Relaxed structures from a DFT study of N on O's site in a stack of amorphous HfO2 between TiN(001) electrodes

They can include metastable forms and reference structures, such as a clean host or a free molecule. Learned potentials proposed many of the starting structures, and made any amorphous part.

A periodic cell (Hf53N65O106Ti65), relaxed in HSE06:
289
Lattice="10.79 0 0 0 10.79 0 -0.3902 -0.1193 27.2244" pbc="T T T"
Ti 4.095 3.236 0.009
N 10.298 4.469 0.015
N 5.316 7.793 0.019
N 9.407 8.666 0.011
N 0.331 0.318 0.078
Ti 2.387 0.709 0.062
N 4.489 1.162 0.093
Ti 6.561 1.697 0.083
N 8.623 1.996 0.095
Ti 10.693 2.279 0.131
Ti 8.135 4.098 0.088
Ti 1.663 4.917 0.094
Ti 5.664 5.72 0.072
N 7.787 6.164 0.089
Ti 9.879 6.609 0.081
N 1.15 6.944 0.062
Ti 3.233 7.362 0.07
Ti 7.347 8.117 0.087
Ti 0.709 9.079 0.126
Ti 4.897 9.893 0.103
Ti 9.083 10.758 0.139
Ti 2.85 9.448 2.036
N 2.405 0.746 2.139
N 10.708 2.408 2.134
Ti 1.991 2.816 2.108
N 4.064 3.245 2.096
Ti 6.153 3.606 2.088
N 8.212 4.07 2.142
Ti 10.292 4.51 2.104
N 1.581 4.878 2.115
Ti 3.619 5.341 2.081
N 5.728 5.725 2.108
N 3.241 7.373 2.126
N 7.381 8.218 2.128
Ti 9.463 8.588 2.062
Ti 6.914 10.349 2.066
Ti 0.334 0.35 2.196
Ti 4.497 1.123 2.151
N 6.561 1.585 2.162
Ti 8.651 2.022 2.159
Ti 7.822 6.125 2.172
N 9.872 6.556 2.158
Ti 1.148 6.924 2.17
Ti 5.331 7.836 2.171
N 0.758 9.044 2.163
N 4.883 9.872 2.158
N 9.053 10.718 2.157
N 4.488 1.159 4.239
Ti 10.716 2.364 4.19
N 2.009 2.816 4.226
Ti 4.085 3.27 4.208
N 6.146 3.645 4.225
Ti 8.195 4.059 4.225
N 10.3 4.484 4.223
Ti 1.631 4.877 4.165
N 3.65 5.306 4.222
Ti 5.687 5.743 4.214
N 7.811 6.144 4.233
N 1.169 6.976 4.224
Ti 3.259 7.392 4.229
N 5.325 7.801 4.208
N 9.471 8.631 4.244
Ti 0.757 9.099 4.21
N 2.835 9.463 4.234
Ti 4.892 9.832 4.239
N 6.977 10.288 4.232
N 0.35 0.331 4.268
Ti 2.402 0.729 4.278
Ti 6.584 1.533 4.293
N 8.634 1.987 4.259
Ti 9.885 6.594 4.294
Ti 7.382 8.247 4.264
Ti 9.084 10.689 4.305
Ti 0.327 0.333 6.344
N 2.412 0.776 6.342
N 6.579 1.576 6.333
Ti 2.008 2.817 6.321
N 4.074 3.223 6.311
Ti 6.129 3.616 6.322
N 8.23 4.061 6.327
Ti 10.343 4.522 6.314
N 5.739 5.721 6.297
Ti 7.851 6.095 6.331
N 9.894 6.539 6.347
Ti 1.13 6.963 6.268
N 3.254 7.38 6.3
Ti 5.356 7.812 6.256
N 7.425 8.209 6.34
N 0.756 9.053 6.325
N 4.919 9.881 6.341
Ti 4.517 1.204 6.367
Ti 8.605 2.033 6.382
N -0.076 2.406 6.37
N 1.592 4.891 6.351
Ti 3.66 5.245 6.379
Ti 9.525 8.582 6.39
Ti 2.812 9.494 6.429
Ti 6.995 10.307 6.387
N 9.058 10.706 6.374
Ti 3.283 7.352 8.231
N 6.153 3.646 8.349
Ti 5.721 5.761 8.338
Ti 2.373 0.767 8.373
Ti 6.568 1.5 8.36
N 1.994 2.851 8.411
Ti 4.061 3.344 8.378
Ti 8.215 4 8.368
N 10.314 4.478 8.41
Ti 9.979 6.535 8.384
N 1.194 6.99 8.364
N 5.335 7.805 8.379
Ti 7.361 8.255 8.363
Ti 0.817 9.014 8.379
Ti 4.939 9.785 8.371
Ti 9.112 10.685 8.415
N 0.377 0.337 8.513
N 4.475 1.187 8.531
Ti -0.033 2.493 8.463
Ti 1.561 4.896 8.502
N 3.659 5.365 8.541
N 7.823 6.122 8.454
N 9.536 8.627 8.54
N 2.88 9.419 8.531
N 6.984 10.248 8.55
N 8.612 1.966 8.583
O 10.543 2.299 10.426
O 5.739 5.772 10.375
O 7.652 8.161 10.444
O 4.103 3.36 10.55
O 8.174 4.026 10.497
O 1.708 5.261 10.523
O 9.816 6.505 10.531
O 0.816 9.237 10.476
O 2.508 0.592 10.578
O 6.578 1.308 10.564
Hf 7.708 5.987 10.587
O 4.848 10.061 10.609
O 9.079 10.676 10.592
Hf 4.499 1.449 10.738
Hf 2.909 9.258 10.65
Hf 3.786 5.348 10.787
Hf 8.514 2.109 10.866
Hf 0.448 0.571 11.147
Hf 9.743 8.526 11.091
O 3.483 7.413 11.213
Hf 6.822 9.898 11.253
Hf 0.532 5.578 12.141
O 7.667 6.205 12.638
O 5.79 8.531 12.57
O 8.407 9.08 12.605
O 9.51 1.66 12.677
O 10.546 7.474 12.685
O -0.06 10.012 12.683
O 1.334 1.391 12.762
O 4.344 1.536 12.814
O 2.631 9.337 12.808
O 7.046 0.28 12.918
O 1.609 4.079 12.943
O 4.302 5.507 12.851
O 6.619 3.402 12.979
O 9.845 4.413 12.981
Hf 4.055 7.568 13.31
O 1.829 6.625 13.538
Hf 9.066 -0.01 13.843
Hf 2.825 0.606 13.834
Hf 7.925 4.591 13.839
Hf 7.305 7.832 13.807
Hf 0.382 2.913 13.9
Hf 4.879 3.804 13.908
Hf 0.943 8.59 13.934
Hf 6.071 0.599 14.674
O 5.595 7.229 14.702
O 4.416 10.185 14.692
O 2.227 2.116 14.999
O 7.516 9.464 15.032
O 7.918 1.247 15.106
O 6.193 4.719 15.101
O 10.153 9.392 15.095
O 4.979 2.203 15.241
O 2.991 7.842 15.166
O 1.851 10.14 15.216
O 10.475 1.29 15.278
O 8.187 6.421 15.284
O 8.913 3.794 15.388
O 0.565 4.537 15.426
O 3.523 4.478 15.486
Hf 2.06 5.889 15.521
O 0.342 6.971 16.184
Hf 9.757 5.353 16.506
Hf 6.22 6.28 16.459
Hf 3.758 9.397 16.462
Hf 8.96 2.177 16.61
Hf 3.41 2.623 16.582
Hf 0.351 10.477 16.579
O 6.077 10.646 16.717
O 4.853 7.78 17.116
Hf 7.818 9.592 17.054
O 3.402 0.649 17.181
O 9.243 0.258 17.29
O 7.286 2.366 17.616
O 2.303 6.295 17.623
O 10.154 3.528 17.659
O 7.683 5.231 17.674
O 1.94 9.245 17.697
O 5.068 5.291 17.886
O 7.245 7.775 17.874
O 0.981 1.03 18.017
O 4.86 2.624 18.044
O 2.285 3.576 18.012
O 10.125 9.016 17.996
Hf 0.79 7.538 18.28
O 10.038 6.206 18.397
O 4.425 9.777 18.548
Hf 5.802 0.859 18.602
Hf 6.393 3.84 18.678
O 7.451 10.436 18.878
Hf 2.609 0.034 19.047
Hf 3.289 5.162 18.983
Hf 0.642 2.783 19.106
Hf 5.324 8.017 19.114
Hf 8.304 6.472 19.449
Hf 9.504 10.298 19.601
O 9.666 1.542 19.68
O 6.763 2.124 20.02
O 3.803 6.98 20.002
O 4.403 0.96 20.18
O 7.669 4.499 20.2
O 6.39 6.585 20.157
O 8.589 8.47 20.203
O 0.65 10.124 20.155
O 4.704 4.198 20.273
O 1.173 6.984 20.274
O 1.935 1.611 20.392
O 2.084 4.304 20.46
O 10.341 3.737 20.56
O 5.91 9.244 20.664
Hf 8.5 2.738 20.814
O 2.997 9.614 20.781
O 9.349 6.239 21.228
Hf 3.404 2.839 21.511
Hf 0.423 5.327 21.474
Hf 5.692 5.372 21.727
Hf 2.717 7.628 21.761
Hf 4.679 10.4 21.801
O 9.009 10.618 21.79
Hf 1.488 -0.014 21.866
Hf 7.616 9.055 21.878
O 3.276 0.948 22.542
O 8.397 2.365 22.74
O 4.926 3.533 22.745
O 4.122 6.184 22.701
O 6.618 7.235 22.709
O 1.672 6.218 22.809
O 4.196 8.666 22.817
O 1.657 9.108 22.941
O 2.209 3.521 23.003
O 7.063 4.776 23.027
O 6.385 10.358 22.979
O 0.508 1.201 23.078
O 10.067 4.809 23.14
Hf 8.531 6.179 23.09
O 8.961 8.191 23.126
Hf 9.405 1.013 23.6
Hf 2.944 5.229 24.31
Hf 5.146 7.568 24.319
Hf 5.928 3.615 24.631
Hf 1.707 2.396 24.723
O 5.11 5.57 25.01
O 3.062 7.251 25.019
Hf 2.314 9.273 24.987
O 8.547 10.526 24.957
O 6.122 1.634 25.1
O 10.334 2.319 25.085
O 3.603 3.323 25.144
Hf 9.85 4.336 25.142
O 9.254 6.396 25.082
Hf 9.198 8.477 25.135
Hf 6.378 10.459 25.099
O 2.126 0.513 25.195
O 1.19 4.569 25.189
O 6.921 8.294 25.164
O 4.531 9.544 25.164
O 7.857 3.924 25.276
O 0.33 8.95 25.254
N 1.617 2.642 27.089
N 5.728 3.58 27.077
N 2.433 9.311 27.144
N 3.244 5.197 27.19
N 6.577 10.224 27.209
